| formula | system | functional | remark | result |
|---|---|---|---|---|
| (0001) face of beta-Si3N4 carrying 6.0 NH2 and 6.0 NH groups per square nanometer | etch step (*N)2Si(OH)2 + H2O(g) → (*N)Si(OH)3 + *NH (H2O breaking the Si-N back bond, with a neighbouring group of the surface as the proton's relay; once the site has reacted with 1 H2O; the site also has a dative bond to *NH2), A_cell = 1.50 nm² | r2SCAN+rVV10 | other bonds change too | computed gap of the thin slab with its surface states (with the products adsorbed) 3.80 eV |
| α-quartz SiO2(0001) surface with 9.7 geminal OH groups per nm² | etch step (*O)Si(OH)3 + HF(g) → *OH + SiF(OH)3(g) (HF breaking the last Si-O back bond; once the site has reacted with 1 H2O), A_cell = 1.44 nm² | HSE06-D3(BJ)//r2SCAN+rVV10 | - | computed gap of the thin slab with its surface states (before the step) 7.48 eV; highest occupied level of the slab (before the step, relative to vacuum) -8.87 eV; lowest unoccupied level of the slab (before the step, relative to vacuum) -1.39 eV; computed gap of the thin slab with its surface states (after the step, with any gaseous product gone) 7.42 eV; highest occupied level of the slab (after the step, with any gaseous product gone, relative to vacuum) -9.07 eV; lowest unoccupied level of the slab (after the step, with any gaseous product gone, relative to vacuum) -1.65 eV |